HSE06 + transition-state theory with a kT/h prefactor gives an O vacancy near the SiO2/Si(001) interface (model 2) (1.4 Å into the amorphous SiO2 from interface 1, total charge 0, reaction: Si-Si + H2O → Si-OH + H-Si) (remark: one path at one site in one model; the reactants have a lower arrangement; not checked against measurements) a log10 k_f (k_f in s⁻¹, ZPE-corrected) at 125 °C of -1.8 and a log10 k_f (k_f in s⁻¹, ZPE-corrected) at 400 °C of 4.5.
HSE06 ΔSCF on r2SCAN geometries gives the O atom (of those within 4 Å) whose 1s level changes most at an O vacancy (charge +2) in low-density a-InGaZnO4 (ρ = 5.53 g/cm³) (remark: not checked against measurements; a learned potential made the glass; some sites include a lasting rearrangement of the glass) a 1σ spread of the O 1s core-level binding-energy shift over 32 sites of 0.60 eV.
transition-state theory on r2SCAN+rVV10 gives the reaction Ru(EtCp)2 → Ru(EtCp)* + EtCp* (Ru(EtCp)2 = bis(ethylcyclopentadienyl)ruthenium) at a full inhibitor layer of bis(dimethylamino)dimethylsilane (bound by SiMe2(NMe2)2 → SiC6H17N2* + ½ H2; 0.7 per nm²) on bare Co(0001) (1.47 nm² cell, gas at 10 Pa) (remark: not checked against measurements; from a constrained structure, not a true saddle; the inhibitors move aside, over an unknown barrier; with estimated vibrations) a log10 of the pre-exponential factor for the reaction from the adsorbed state in s⁻¹ at 250 °C of 13.1 and a log10[k(250 °C)/s⁻¹] for the adsorbed precursor state reacting of 12.7.
ωB97M(2)//PBE0-D3(BJ) gives the gas-phase reaction GeH3(NH2) → GeH2 + NH3 (remark: not checked against measurements) an enthalpy of reaction at 298 K of 148.5 kJ mol⁻¹.
HSE06 on r2SCAN+rVV10 geometries predicts that a free-standing (001) film of 6 cation layers cut from polar orthorhombic (Pca21) Hf0.5Zr0.5O2 (polar axis c, Hf and Zr in alternate planes, at -1.5% biaxial strain, with 1 × (OH⁻ added on the positive face and H⁺ added on the negative face) per 26 Å² cell) (remark: this method missed its lab check; sensitive to the arrangement of H; the k-mesh can miss a band edge) has an E_vac − E_VBM(bulk) at the positive polar surface of 7.53 eV and an ionisation potential from the bulk valence band maximum at the negatively polarised face of 7.93 eV.
LAK predicts that Hf3Te2 (space group No. 139) (r2SCAN-relaxed structure) (remark: without dispersion, so weakly bound layers or chains may lie too far apart) has a G/A (ballistic) across (001) of 0.0681 ×10¹⁵ S/m², a G/A (ballistic) across (100) of 0.333 ×10¹⁵ S/m², a G/A (ballistic) across (110) of 0.324 ×10¹⁵ S/m², a G/A (ballistic) across (101) of 0.327 ×10¹⁵ S/m² and a G/A (ballistic) across (111) of 0.321 ×10¹⁵ S/m².
HSE06-D3(BJ)//r2SCAN+rVV10 predicts that the reaction Al* + 3 F* + 3 Hacac(g) → Al vacancy + Al(acac)3(g) + 3 HF(g) at a top Al atom (originally bonded to 5 F) on α-AlF3(11-20) surface (cell area 1.39 nm²) (remark: r2SCAN+rVV10 missed its lab check on which materials etch) has an overall reaction energy per atom removed of 2.74 eV.
PBE0-D3(BJ)/SMD//B3LYP-D4 predicts that aqueous Ge-Si scission with OH⁻ as the etching species (GeH(SiH3)F-SiH3 cluster for SiGe) (microsolvated by 3 extra waters, 1 mol/L etchant, associative route) (remark: this method missed its lab check; in ωB97M-V/SMD it lies below a neighboring minimum, so is no barrier from that side) has a Gibbs activation energy ΔG‡ of TS1 measured from the separate reactants (2 H transfers with formation of the Ge-O bond, 25 °C) of 33.6 kJ mol⁻¹.
r2SCAN on r2SCAN+rVV10 geometries gives a surface O atom (bonded to Si; accepting an H bond from N, accepting an H bond from O; 0.4 Å below the adsorbate-free surface's top heavy atom) beside reacted HNMe2 (turned into C2H8N (with H from the slab, with no bond to the surface)) on a-SiO2 with OH coverage of 4.1 nm⁻² (adsorbed at a surface density of 0.69 × 10¹⁴ per cm²) (remark: one small patch, and a learned potential made the glass; the surface is metastable, as it has a lower form; other products may be lower) an O Bader charge (ground state) of -1.51 e and a Bader charge of O with the core hole (hole charge included) of -0.84 e.
RPBE on r2SCAN+rVV10 geometries gives single Sn atom on freestanding 1T-HfSe2 monolayer with one Se vacancy in the top Se layer (remark: not checked against measurements; assumes that the spin changes freely) a penetration barrier from above, relative to the landing site of 3.16 eV and an out-of-plane diffusion barrier across the sheet from the bottom side, from the landing site of 2.10 eV.
HSE06 on r2SCAN+rVV10 geometries gives the 180° (010) wall between ferroelectric domains of Pca21 orthorhombic ZrO2 (with the tetragonal pattern kept and the polar layers in register) (remark: not checked against measurements) a calculated band-gap energy (of a single domain, on the supercell's k-mesh) of 5.5 eV, a calculated band-gap energy (with the walls, on the supercell's k-mesh) of 5.5 eV, an E_VBM − E_VBM(single domain) of 0.03 eV and a CBM relative to the single-domain CBM of 0.03 eV.
ωB97M-V//ωB97X-D3(BJ) gives the gas-phase dissociative electron attachment e⁻ + 1,4-C6H4(NH2)2 → C6H6N⁻ (SMILES Nc1cc[c]cc1) + NH2 (parent molecule: 1,4-diaminobenzene) (remark: not checked against measurements) a 0 K thermochemical limit for the reaction of 3.43 eV.
r2SCAN+rVV10//rev-vdW-DF2 gives the solid compound Cu4(C3H9O3P)4(O2CCF3)4 (C3H9O3P denotes the species with SMILES COP(OC)OC) (molecular solid, space group P-1, 2 f.u. per primitive cell, ordered approximation to the disordered crystal) (remark: the same calculation in rev-vdW-DF2 missed its lab check on differences between like compounds; melting and decomposition are ignored; a very soft mode may overstate the entropy and pressure) a log₁₀(P_sat/Pa) at 25 °C of -10.7, a log₁₀(P_sat/Pa) at 125 °C of -3.4, a log₁₀(P_sat/Pa) at 175 °C of -1.0, a log₁₀(P_sat/Pa) at 225 °C of 0.9 and a subl. temp. (VP = 1 mmHg) of 537 K.
r2SCAN+rVV10 gives a Si atom (in H3NSi3; bonded to H and N, and to 2 Ru of the surface; one of 2 alike) of reacted trisilylamine (split into H6NSi3 (on Ru) and 3 × H (on Ru)) on clean Ru(0001) (adsorbed at a surface density of 0.99 × 10¹⁴ per cm²) (remark: other products may be lower) a length of the Si–H bond of 1.49 Å, a length of the Si–N bond of 1.80 Å, a minimum adsorbate–substrate bond length d(Si–Ru) of 2.35 Å, a length of the longest bond from silicon to surface ruthenium of 2.43 Å and a z − z(top heavy atom of the adsorbate-free surface) of 1.9 Å.
ωB97M-V//ωB97X-D3(BJ) gives bond scission in a free Mn(OH) molecule yielding Mn and OH (remark: not checked against measurements) a bond dissociation energy at 0 K of 3.10 eV.
ωB97M(2)//PBE0-D3(BJ) gives the gas-phase reaction [AlMe2(OMe)]2 → 2 AlMe2(OMe) (remark: not checked against measurements) a reaction enthalpy for dissociation at 298 K of 240.4 kJ mol⁻¹.